Calculated properties

SrRuCuSi2 (strontium ruthenium copper silicide) (#119) by MS2 => density of states N(E) averaged over approximately EF ± 0.2 eV 0.576 states/eV per atom
Nb2IrCu (P4/mmm), on the lattice of Nb2IrPd by HSE06 hybrid DFT => density of states N(E) averaged over approximately EF ± 0.2 eV 0.719 states/eV per atom, mean carrier speed at the Fermi energy 5.308 10⁵ m/s
Zr-Mg-In compound Zr2MgIn (#47) by LAK => density of states N(E) averaged over approximately EF ± 0.2 eV 0.730 states/eV per atom, mean carrier speed at the Fermi energy 3.406 10⁵ m/s
Ta-Ru-Ir-Rh compound TaRuIrRh (#47) by DFT (PBEsol) => density of states N(E) averaged over approximately EF ± 0.2 eV 0.718 states/eV per atom, mean carrier speed at the Fermi energy 4.927 10⁵ m/s, Hill shear modulus 180.5 GPa, E_Hill 455.6 GPa, Drude plasma energy ħω_p averaged over directions 6.077 eV, mean ρ0 × λ over crystal directions 7.444 10⁻¹⁶ Ω m²
Ge3SSeTe4 (P3m1), on the lattice of Hf3SSeTe4 by r²SCAN+rVV10 (remark: doubtful: this method may have relaxed the cell to another structure than the given one) => density of states N(E) averaged over approximately EF ± 0.2 eV 0.727 states/eV per atom
Pd-Ni-Ag-Sn compound PdNi2AgSn2 (#65) by AM05 => density of states N(E) averaged over approximately EF ± 0.2 eV 0.497 states/eV per atom
ordered Ti0.75Zr0.25C (#187), keeping the Hf3ZrC4 lattice by HSE06 hybrid DFT => density of states N(E) averaged over approximately EF ± 0.2 eV 0.206 states/eV per atom
TeS3 (R-3c) by TM => density of states N(E) averaged over approximately EF ± 0.2 eV 0.442 states/eV per atom
La3As2S (#71) by HISS => density of states N(E) averaged over approximately EF ± 0.2 eV 0.230 states/eV per atom
Ti-Sn compound Ti2Sn (#139), sheared by +1.2% between the [001] and [100] axes by DFT (PBEsol) => density of states N(E) averaged over approximately EF ± 0.2 eV 1.066 states/eV per atom, mean carrier speed at the Fermi energy 1.906 10⁵ m/s, elastic strain energy 0.772 meV atom⁻¹, shear stress σs 1.159 GPa
LaSc2NS2 (#164) by HISS => density of states N(E) averaged over approximately EF ± 0.2 eV 0.238 states/eV per atom
Y-Rh-Ni compound YRhNi (#74) by HSE06 hybrid DFT => density of states N(E) averaged over approximately EF ± 0.2 eV 0.707 states/eV per atom
Sn4Te5 (I4/m) by DFT (PBEsol) => density of states N(E) averaged over approximately EF ± 0.2 eV 0.596 states/eV per atom, Hill shear modulus 13.07 GPa, E_Hill 34.88 GPa, elastic constant C11 64.89 GPa, elastic constant C12 16.13 GPa, elastic constant C13 17.38 GPa
TaNb2Cr2Mo (Cmmm) by TM => density of states N(E) averaged over approximately EF ± 0.2 eV 0.796 states/eV per atom
Ti2RhPtSi2 (titanium rhodium platinum silicide) (#187) by MS-PBEl => density of states N(E) averaged over approximately EF ± 0.2 eV 0.652 states/eV per atom
HfCuSi2 (hafnium copper silicide) (#129), (001) plane strained biaxially by +2.4%, remaining dimensions unchanged by r2SCAN meta-GGA => density of states N(E) averaged over approximately EF ± 0.2 eV 0.396 states/eV per atom, elastic strain energy 17.83 meV atom⁻¹, mean in-plane stress (negative in compression) 7.375 GPa